compound; space group; system; method; remark; vacuum work function [eV]
MgZr; P4/nmm; (110) slab, 10.8 Å thick film; vdW-DF3-opt1; -; 3.70
Ti₂GeN; R-3m; (11-20) slab, 6.0 Å thick film; DFT (PBEsol); -; 3.63
PtAg₅; -; (10-10) surface slab, ~13 Å slab cut parallel to {11-20} of the hexagonal parent structure, with Au occupying the outermost Ag sites; hybrid DFT (HSE06); doubtful; 4.96
Zr8Au; I4/mmm; (001) surface, 8.4 Å film; HISS; -; 3.57
TaRh₄Al₅; P4/mmm; (110) slab, 4.2 Å thick film; DFT (PBEsol); -; 4.64
VRh₈; -; (100) surface slab, film thickness ~8 Å, {110}-oriented with respect to the parent cubic axes, Ir in place of the outermost Rh; DFT (r2SCAN); -; 4.87
Ir₂CoAl₄; R-3m; (0001) slab, 19.9 Å thick film; hybrid DFT (HSE06); -; 4.50
La₆GaSb₂; -; (10-10) surface slab, ~15 Å thick, indexed on the ordered crystal's axes, outermost La replaced by Lu; DFT (PBEsol); -; 3.08
Cu2Sb2S5; C2/m; sheet, 2 layers; r2SCAN+D3(BJ); -; 5.97
NiCu₈; I4/mmm; (001) slab, 5.3 Å thick film; DFT (PBEsol); -; 4.83
Pt₂NiAl₄; R-3m; (10-10) slab, 4.8 Å thick film; r2SCAN+rVV10; -; 4.51
Mn₂Ge; I4/mmm; (001) slab, 6.1 Å thick film; DFT (r2SCAN); doubtful; 4.32
YIr₂P₂; P4/nmm; (100) slab, 8.2 Å thick film; TASK; -; 3.88
NbIr; P4/mmm; (101) surface, 6.9 Å film; HISS; doubtful: the cells may differ in a second way, such as a distortion that only some of them made, so their differences needn't come from the stated change; 4.42
TiAl; R-3m; (10-11) slab, 10.0 Å thick film; DFT (LDA); -; 4.21
TiSn₂; Fddd; (010) slab, 9.7 Å thick film; DFT (PBEsol); -; 3.99